{"formula": "gaseous W(CO)5(NMe3)", "case": "name: pentacarbonyl(trimethylamine)tungsten", "xc": "binary-encounter-Bethe (BEB) theory on Hartree-Fock orbitals with an ωB97M-V threshold", "remark": "not checked against measurements; its ionization threshold is unsure", "total ionization cross section at an incident electron energy of 50 eV [Å²]": 25.7, "total ionization cross section at an incident electron energy of 70 eV [Å²]": 28.1, "total ionization cross section at an incident electron energy of 100 eV [Å²]": 28.2, "total ionization cross section at an incident electron energy of 200 eV [Å²]": 23.4, "total ionization cross section at an incident electron energy of 500 eV [Å²]": 14.3, "total ionization cross section at an incident electron energy of 1000 eV [Å²]": 8.78}
{"formula": "additional calcium atom in the amorphous La2Si2O7 matrix", "case": "total charge +2, EF halfway between the band edges, sample mean over cells with the metal at each cell's lowest-energy site", "xc": "PBEsol on r2SCAN geometries", "remark": "not checked against measurements; a learned potential made the glass", "formation energy in the Ca-rich limit (bulk Ca reference) [eV]": -4.20, "insertion energy relative to an isolated Ca atom [eV]": -6.31}
{"formula": "trinickel silicide", "sg": "Pm-3m", "case": "Ru(i)", "xc": "PBEsol on r2SCAN geometries", "remark": "not checked against measurements; it pushes an atom of Ni off its site", "Ru defect formation energy (reference: elemental bulk Ru) [eV]": 4.47}
{"formula": "single Ag adatom at an A step (with a square microfacet) of Pd(111)", "xc": "transition-state theory on PBEsol", "remark": "the same calculation in r2SCAN+rVV10 missed its lab check on barriers", "Γ_hop per path for step descent at 25 °C [s⁻¹]": 46000, "Γ_hop per path for step descent at 100 °C [s⁻¹]": 1.5e+06, "Γ_hop per path for step descent at 250 °C [s⁻¹]": 7.9e+07, "Γ_hop per path for step descent at 400 °C [s⁻¹]": 7.1e+08}
{"formula": "rock salt Al0.67Sc0.33N with Si on 8.33% of the cation sites and C on 8.33% of the anion sites", "case": "stress-free, one quasi-random Al28Sc16Si4C4N44 cell", "xc": "PBEsol", "remark": "not checked against measurements", "a lattice parameter [Å]": 4.225}
{"formula": "Rh(Me-amd)(CO)2* -> Rh(CH3NC(CH3)NCH2)(CO)2* + H* on Rh(111) with 7.6×10¹⁴ CO cm⁻² preadsorbed", "case": "1.57 nm² cell, Me-amd: N,N'-dimethylacetamidinate", "xc": "optB88-vdW//rev-vdW-DF2", "remark": "the same calculation in rev-vdW-DF2 missed its lab check on clean surfaces' barriers; any barrier to entering the layer is left out", "transition-state energy relative to the gas-phase reactant [eV]": -2.21}
{"formula": "β-Si3N4", "sg": "P63/m", "case": "C on Si's site next to Hf on Si's site, charge -1, spin 1/2, about Cs symmetry, nucleus: N with 1 C at 1.38 Å, 1 Si at 1.69 Å and 1 Hf at 2.03 Å, 1.38 Å from the atom with the most spin", "xc": "HSE06", "¹⁴N A-tensor eigenvalue of smallest magnitude [MHz]": -2.10, "intermediate-magnitude principal value of the ¹⁴N hyperfine tensor [MHz]": -6.88, "¹⁴N hyperfine A-tensor eigenvalue with the largest absolute value [MHz]": -7.25, "core-polarization contribution to the ¹⁴N isotropic hyperfine coupling constant [MHz]": -0.25}
{"formula": "amorphous In-Ga-O with In:Ga = 1:2", "case": "O atom (bonded to 3 Ga; 3.02 Å from the defect) at an O vacancy with two H 3.5 and 4.1 Å away (charge 0; as two H on metals; the missing O was bonded to 1 In and 2 Ga; the metals nearest to the vacant site are Ga at 2.0 Å, In at 2.0 Å, Ga at 2.3 Å, In at 3.0 Å and In at 3.5 Å)", "xc": "r2SCAN", "remark": "such values missed their lab check; a learned potential made the glass", "¹⁷O quadrupole coupling constant (C_Q) [MHz]": 5.38, "η (EFG)": 0.22}
{"formula": "Ti2CN", "sg": "I41/amd", "case": "Ir(N), ordered phase of the alloy", "xc": "PBEsol on r2SCAN geometries", "remark": "not checked against measurements", "heat of solution of iridium (references: bulk Ir, N2) [eV]": 8.11}
{"formula": "the reaction CH2CCH* + O* → CHCCH* + OH* on Ir(100)", "xc": "RPBE//rev-vdW-DF2", "remark": "not checked against measurements", "ΔrE for separately adsorbed species [eV]": 0.35}
{"formula": "amorphous InGaZnO_x (In/Ga/Zn molar ratio 3/2/1)", "case": "18 O atoms (those within 4 Å of the defect) at an O vacancy with one H 2.8 Å away (charge -1; as H on metal; the missing O was bonded to 4 In; the metals nearest to the vacant site are In at 1.7 Å, In at 2.0 Å, In at 2.2 Å, In at 2.4 Å and Ga at 3.4 Å)", "xc": "r2SCAN", "remark": "not checked against measurements; a learned potential made the glass; it may ionize in a larger cell; metals trap two of the electrons, and in HSE06 such forms are almost never as stable as charge +1; without the cell's charged background, about 0.2 eV higher per unit of positive charge", "mean O 1s ΔBE (initial state, same atoms, defective minus defect-free) [eV]": -0.12}
{"formula": "the reaction Al(CH3CH(CH2)CH3)F* → AlF* + CH3CH(CH2)CH3* on Al-terminated Ni2Al3(10-11)", "xc": "RPBE//rev-vdW-DF2", "remark": "this method puts whole depositions too far uphill", "ΔrE for separately adsorbed species [eV]": -0.41}